Simulation summary

We ran PBEsol on GdNi2 [Fd-3m] and found that its net spin moment is 0.00 μB per atom. In the lab, GdNi2 (Fd-3m) shows a saturation moment per atom of 2.37 μB (C15 Laves (MgCu2 type)).
When Al1 Lu1 O7 Zr2 [Imma, no. 74] is calculated with PBEsol, the cell volume per atom is 11.9 Å³/atom.
We ran MACE-MPA-0 (machine-learned potential) on F2 Nb1 Te1 [P4/mmm, no. 123] and found that its cell volume per atom is 22.9 Å³/atom.
When Ge1 N2 O1 Si1 [P21, no. 4] (+2.25% biaxial strain in the (100) plane) is calculated with GW (G0W0 from PBE), the calculated VBM–CBM gap is 5.35 eV.
We ran PBEsol on K2 Nb1 O6 Sb1 [P4/mmm, no. 123] (at 10 GPa) and found that its a is 3.920 angstrom, its c-axis lattice parameter is 7.807 angstrom, its crystal density is 5.384 g/cm³, its mean NN distance is 2.117 angstrom, its min. O–1NN distance is 1.949 angstrom and its maximum first-shell bond length around oxygen is 1.960 angstrom.
When In4SbP3 [P-43m] is calculated with LDA, the Hill shear modulus is 29.22 GPa, the Hill-averaged Young's modulus is 75.92 GPa, the C11 is 88.97 GPa, the C12 is 49.94 GPa, the C44 is 38.31 GPa and the Hill-averaged Poisson ratio is 0.299.
When Pb7 S4 Se4 Sn1 [Cmmm, no. 65] is calculated with PBEsol, the cell volume per atom is 26.8 Å³/atom.
When C4 Ta2 Ti1 V1 [Pmmm, no. 47] (+0.8% biaxial strain in the (010) plane) is calculated with PBEsol, the a is 3.100 angstrom, the b lattice parameter is 4.332 angstrom, the c-axis lattice parameter is 6.203 angstrom, the crystal density is 10.14 g/cm³, the mean NN distance is 2.166 angstrom and the min. C–1NN distance is 2.166 angstrom.